Computed values

| compound | space group | case | theory | work function Φ [eV] |
|---|---|---|---|---|
| tetragonal PtGaSi | P4/nmm, #129 | (101) surface | r2SCAN meta-GGA | 4.85 |
| MoReSi4 | P4/mmm | (101) surface | r2SCAN meta-GGA | 4.85 |